{"compound": "gaseous VOBr", "system": "name: bromooxovanadium", "method": "binary-encounter-Bethe (BEB) theory on Hartree-Fock orbitals with an ωB97M-V threshold", "remark": "not checked against measurements; Hartree-Fock's electronic state may differ from DFT's", "total electron-impact ionization cross section at 10 eV [Å²]": 0.0481, "total electron-impact ionization cross section at 12 eV [Å²]": 0.476, "total electron-impact ionization cross section at 15 eV [Å²]": 1.75, "total electron-impact ionization cross section at 20 eV [Å²]": 3.83, "total electron-impact ionization cross section at 30 eV [Å²]": 6.33, "total electron-impact ionization cross section at 50 eV [Å²]": 8.23}
{"compound": "gaseous SnH3(NHMe)", "system": "name: trihydrido(methylamido)tin", "method": "binary-encounter-Bethe (BEB) theory on Hartree-Fock orbitals with an ωB97M-V threshold", "remark": "not checked against measurements", "total electron-impact ionization cross section at 10 eV [Å²]": 0.216, "total electron-impact ionization cross section at 12 eV [Å²]": 0.547, "total electron-impact ionization cross section at 15 eV [Å²]": 1.79, "total electron-impact ionization cross section at 20 eV [Å²]": 4.22, "total electron-impact ionization cross section at 30 eV [Å²]": 7.58, "total electron-impact ionization cross section at 50 eV [Å²]": 10.0}
{"compound": "gaseous Si(O)Me2", "system": "name: dimethyloxosilicon", "method": "binary-encounter-Bethe (BEB) theory on Hartree-Fock orbitals with an ωB97M-V threshold", "remark": "not checked against measurements", "total electron-impact ionization cross section at 10 eV [Å²]": 0.0203, "total electron-impact ionization cross section at 12 eV [Å²]": 0.254, "total electron-impact ionization cross section at 15 eV [Å²]": 0.959, "total electron-impact ionization cross section at 20 eV [Å²]": 3.07, "total electron-impact ionization cross section at 30 eV [Å²]": 6.38, "total electron-impact ionization cross section at 50 eV [Å²]": 9.25}
{"compound": "gaseous toluene", "method": "binary-encounter-Bethe (BEB) theory on Hartree-Fock orbitals with an ωB97M-V threshold", "remark": "not checked against measurements", "total electron-impact ionization cross section at 10 eV [Å²]": 0.388, "total electron-impact ionization cross section at 12 eV [Å²]": 1.14, "total electron-impact ionization cross section at 15 eV [Å²]": 2.47, "total electron-impact ionization cross section at 20 eV [Å²]": 5.60, "total electron-impact ionization cross section at 30 eV [Å²]": 10.4, "total electron-impact ionization cross section at 50 eV [Å²]": 14.5}
{"compound": "gaseous SiH(NSi2H6)", "system": "name: (disilylamido)hydridosilicon", "method": "binary-encounter-Bethe (BEB) theory on Hartree-Fock orbitals with an ωB97M-V threshold", "remark": "not checked against measurements", "total electron-impact ionization cross section at 10 eV [Å²]": 0.339, "total electron-impact ionization cross section at 12 eV [Å²]": 0.938, "total electron-impact ionization cross section at 15 eV [Å²]": 2.51, "total electron-impact ionization cross section at 20 eV [Å²]": 5.86, "total electron-impact ionization cross section at 30 eV [Å²]": 10.4, "total electron-impact ionization cross section at 50 eV [Å²]": 13.4}
{"compound": "gaseous MoCl4(NMe2)", "system": "name: tetrachloro(dimethylamido)molybdenum", "method": "binary-encounter-Bethe (BEB) theory on Hartree-Fock orbitals with an ωB97M-V threshold", "remark": "not checked against measurements; Hartree-Fock's electronic state may differ from DFT's", "total electron-impact ionization cross section at 10 eV [Å²]": 0.221, "total electron-impact ionization cross section at 12 eV [Å²]": 0.764, "total electron-impact ionization cross section at 15 eV [Å²]": 3.21, "total electron-impact ionization cross section at 20 eV [Å²]": 8.53, "total electron-impact ionization cross section at 30 eV [Å²]": 16.0, "total electron-impact ionization cross section at 50 eV [Å²]": 22.3}
{"compound": "gaseous SnO", "system": "name: tin monoxide", "method": "binary-encounter-Bethe (BEB) theory on Hartree-Fock orbitals with an ωB97M-V threshold", "remark": "not checked against measurements; its ionization threshold is unsure", "total electron-impact ionization cross section at 10 eV [Å²]": 0.0219, "total electron-impact ionization cross section at 12 eV [Å²]": 0.488, "total electron-impact ionization cross section at 15 eV [Å²]": 1.38, "total electron-impact ionization cross section at 20 eV [Å²]": 2.76, "total electron-impact ionization cross section at 30 eV [Å²]": 4.39, "total electron-impact ionization cross section at 50 eV [Å²]": 5.55}
{"compound": "gaseous RuEt(CO)2", "system": "name: dicarbonyl(ethyl)ruthenium", "method": "binary-encounter-Bethe (BEB) theory on Hartree-Fock orbitals with an ωB97M-V threshold", "remark": "not checked against measurements; Hartree-Fock's electronic state may differ from DFT's", "total electron-impact ionization cross section at 10 eV [Å²]": 0.208, "total electron-impact ionization cross section at 12 eV [Å²]": 0.964, "total electron-impact ionization cross section at 15 eV [Å²]": 2.31, "total electron-impact ionization cross section at 20 eV [Å²]": 5.17, "total electron-impact ionization cross section at 30 eV [Å²]": 10.1, "total electron-impact ionization cross section at 50 eV [Å²]": 14.5}
{"compound": "gaseous AgS", "system": "name: silver monosulfide", "method": "binary-encounter-Bethe (BEB) theory on Hartree-Fock orbitals with an ωB97M-V threshold", "remark": "not checked against measurements; Hartree-Fock's electronic state may differ from DFT's", "total electron-impact ionization cross section at 10 eV [Å²]": 0.483, "total electron-impact ionization cross section at 12 eV [Å²]": 1.42, "total electron-impact ionization cross section at 15 eV [Å²]": 2.68, "total electron-impact ionization cross section at 20 eV [Å²]": 4.74, "total electron-impact ionization cross section at 30 eV [Å²]": 7.27, "total electron-impact ionization cross section at 50 eV [Å²]": 9.00}
{"compound": "gaseous Sn(vinyl)2", "system": "name: divinyltin", "method": "binary-encounter-Bethe (BEB) theory on Hartree-Fock orbitals with an ωB97M-V threshold", "remark": "not checked against measurements", "total electron-impact ionization cross section at 10 eV [Å²]": 0.617, "total electron-impact ionization cross section at 12 eV [Å²]": 1.89, "total electron-impact ionization cross section at 15 eV [Å²]": 3.84, "total electron-impact ionization cross section at 20 eV [Å²]": 6.96, "total electron-impact ionization cross section at 30 eV [Å²]": 11.2, "total electron-impact ionization cross section at 50 eV [Å²]": 14.1}
{"compound": "gaseous Cu(OAc)", "system": "name: (acetato)copper", "method": "binary-encounter-Bethe (BEB) theory on Hartree-Fock orbitals with an ωB97M-V threshold", "remark": "not checked against measurements; its ionization threshold is unsure; Hartree-Fock's electronic state may differ from DFT's", "total electron-impact ionization cross section at 10 eV [Å²]": 0.0706, "total electron-impact ionization cross section at 12 eV [Å²]": 0.267, "total electron-impact ionization cross section at 15 eV [Å²]": 0.929, "total electron-impact ionization cross section at 20 eV [Å²]": 2.68, "total electron-impact ionization cross section at 30 eV [Å²]": 5.67, "total electron-impact ionization cross section at 50 eV [Å²]": 8.69}
{"compound": "gaseous B(SiH3)3", "system": "name: tris(silyl)borane", "method": "binary-encounter-Bethe (BEB) theory on Hartree-Fock orbitals with an ωB97M-V threshold", "remark": "not checked against measurements", "total electron-impact ionization cross section at 10 eV [Å²]": 0.0294, "total electron-impact ionization cross section at 12 eV [Å²]": 0.761, "total electron-impact ionization cross section at 15 eV [Å²]": 2.74, "total electron-impact ionization cross section at 20 eV [Å²]": 6.75, "total electron-impact ionization cross section at 30 eV [Å²]": 12.0, "total electron-impact ionization cross section at 50 eV [Å²]": 15.2}
{"compound": "gaseous Fe(NO)2", "system": "name: dinitrosyliron", "method": "binary-encounter-Bethe (BEB) theory on Hartree-Fock orbitals with an ωB97M-V threshold", "remark": "not checked against measurements; its ionization threshold is unsure; Hartree-Fock's electronic state may differ from DFT's; spin-contaminated", "total electron-impact ionization cross section at 10 eV [Å²]": 0.0462, "total electron-impact ionization cross section at 12 eV [Å²]": 0.297, "total electron-impact ionization cross section at 15 eV [Å²]": 0.865, "total electron-impact ionization cross section at 20 eV [Å²]": 2.10, "total electron-impact ionization cross section at 30 eV [Å²]": 4.55, "total electron-impact ionization cross section at 50 eV [Å²]": 7.06}
{"compound": "gaseous allyl", "system": "name: allyl radical", "method": "binary-encounter-Bethe (BEB) theory on Hartree-Fock orbitals with an ωB97M-V threshold", "remark": "not checked against measurements", "total electron-impact ionization cross section at 10 eV [Å²]": 0.230, "total electron-impact ionization cross section at 12 eV [Å²]": 0.505, "total electron-impact ionization cross section at 15 eV [Å²]": 1.13, "total electron-impact ionization cross section at 20 eV [Å²]": 2.62, "total electron-impact ionization cross section at 30 eV [Å²]": 4.99, "total electron-impact ionization cross section at 50 eV [Å²]": 6.99}
{"compound": "gaseous AsH(tBu)", "system": "name: (tert-butyl)hydridoarsenic", "method": "binary-encounter-Bethe (BEB) theory on Hartree-Fock orbitals with an ωB97M-V threshold", "remark": "not checked against measurements", "total electron-impact ionization cross section at 10 eV [Å²]": 0.326, "total electron-impact ionization cross section at 12 eV [Å²]": 1.00, "total electron-impact ionization cross section at 15 eV [Å²]": 2.52, "total electron-impact ionization cross section at 20 eV [Å²]": 5.89, "total electron-impact ionization cross section at 30 eV [Å²]": 10.7, "total electron-impact ionization cross section at 50 eV [Å²]": 14.4}
{"compound": "gaseous YH2(OH)", "system": "name: dihydrido(hydroxo)yttrium", "method": "binary-encounter-Bethe (BEB) theory on Hartree-Fock orbitals with an ωB97M-V threshold", "remark": "not checked against measurements; Hartree-Fock's electronic state may differ from DFT's", "total electron-impact ionization cross section at 10 eV [Å²]": 0.205, "total electron-impact ionization cross section at 12 eV [Å²]": 0.975, "total electron-impact ionization cross section at 15 eV [Å²]": 2.25, "total electron-impact ionization cross section at 20 eV [Å²]": 4.02, "total electron-impact ionization cross section at 30 eV [Å²]": 5.99, "total electron-impact ionization cross section at 50 eV [Å²]": 7.30}